[TASK] As vacancy near the interface of Al₂O₃ on cation-terminated In₀.₅Ga₀.₅As(001), 2.0 Å deep in In₀.₅Ga₀.₅As, from interface 1 at its cation-terminated top (001) face bordering Al₂O₃ (remark: one site in one model; a metastable level in HSE06; includes a wider rearrangement of the stack; the same calculation in HSE06 missed its lab check): E(+1/0) − E_V, with E_V of In₀.₅Ga₀.₅As = 0.54 eV, E(0/-1) − E_V, with E_V of In₀.₅Ga₀.₅As = 0.53 eV